First-principles data

At the r2SCAN+U level, CoThI5Br (space group P-1) shows a ρ of 4.95 g/cc and an energy relative to competing phases of 27 meV atom⁻¹.

At the r2SCAN+rVV10 level, Li25Na8F33 (space group #164) shows a ρ of 2.81 g/cc, an energy relative to competing phases of 31 meV atom⁻¹ and a cohesive energy per atom of 4.31 eV atom⁻¹.